Simulation summary

vdW-DF-cx predicts that SnTeS$_{4}$ (P$\bar{1}$) ((100) plane strained biaxially by -1%) has a calculated VBM–CBM gap of 0.84 eV. SevenNet-l3i5 (machine-learned potential) predicts that PbZn$_{2}$O$_{3}$ (Immm) has a minimum optical phonon frequency ω$_{min}$ at the Γ point (imaginary modes negative) of -136.1 cm^-1. MACE-MPA-0 (machine-learned potential) predicts that CsAgRuCl6 (P312) has a minimum optical phonon frequency ω$_{min}$ at the Γ point (imaginary modes negative) of 31.75 cm^-1. DFT (PBEsol) predicts that WMoRuCo5 (C2) (-1.6% uniaxial strain along [010]) has a V/N of 11.5 Å3/atom. DFT (r2SCAN) predicts that Sr$_{2}$ZnPBi (Cmc2$_{1}$) (under 8 GPa pressure) has a V/N of 25.2 Å3/atom. r²SCAN+D3(BJ) gives C$_{5}$FeO$_{5}$ (C2/c) ((001) plane strained biaxially by +2%) a strain energy E$_{s}$ of 0.539 meV/atom and an average in-plane stress (tensile positive) of 0.261 GPa. DFT (r2SCAN) gives ScNiC$_{2}$ (P4/nmm) a C33 of 419.6 GPa, a C44 of 71.95 GPa, a Poisson's ratio (Hill) of 0.281, a longitudinal sound speed in the polycrystalline material of 7.971 km s⁻¹, a polycrystalline shear wave velocity of 4.397 km s⁻¹ and a θ$_{D}$ from elastic constants of 673.6 K. MS0 predicts that TiSn$_{2}$O$_{6}$ (P$\bar{3}$1c) (remark: doubtful: it includes the strain energy of another functional's geometry) has an energy relative to the P$\bar{3}$1m ordering with 67% unlike pairs of -47.33 meV/atom.